Computed values

According to r2SCAN, V_O defect in the interface region of SiO2 on Si(110) (2.6 Å deep in the a-SiO2 layer measured from interface 2, bonded to 2 Si) (remark: one site in one model; shallow levels aren't counted) has an equilibrium charge state for any Fermi level position in the Si gap of 0.00 e.